Calculated properties

When a Zn atom (bonded to 4 O at 1.95 to 2.03 Å) in amorphous InGaZnO4 with a low mass density of 5.24 g cm⁻³ (defect-free quenched configuration #6) is calculated with HSE06 on r2SCAN geometries (remark: such values missed their lab check; a learned potential made the glass; the sign means little, as η is near 1), the ⁶⁷Zn quadrupolar coupling constant C_Q is -14.2 MHz.